Computed values

| formula | symmetry | system | method | mean atomic volume [Å³/atom] |
|---|---|---|---|---|
| CdHg2STe2 | C222 | - | PET-OMAD-S (machine-learned potential) | 28 |
| Sr5Se4Te | I4/m | - | r²SCAN | 32 |
| HfTi2Fe3Al6 | Imm2 | - | AM05 | 14 |
| InGaPAs | P2221 | - | HSE06 | 24 |
| MgCd3Zn2Se6 | P3m1 | - | r2SCAN+rVV10 | 26 |
| Rb3Al2GaBi3H3 | R3 | - | HSE06 | 28 |
| Sn3S3Se2Te | R3 | - | r2SCAN+D3(BJ) | 26 |
| SiSn | P63mc | -2% biaxial strain in the (0001) plane | r2SCANh | 26 |
| Cs2Ca2PAs | P4mm | - | PBEsol | 35 |
| Ba2AlAsO6 | Fm-3m | - | PBEsol | 12 |
| Si6C4SnGe | Cm | - | PBEsol | 15 |
| BeCd2O3 | Imm2 | - | r2SCAN+rVV10 | 12 |
| Hf3TaPd2Sb6 | Fmm2 | - | PET-MAD-S 1.6 (machine-learned potential) | 22 |
| Zn2HgGe3As6 | C2 | - | PBEsol | 23 |
| HfTi2Au2NiAl3 | Amm2 | - | r2SCAN+rVV10 | 16 |
| BaSr2Zn3O6 | C2 | at a pressure of 3 GPa | r2SCAN+SOC | 15 |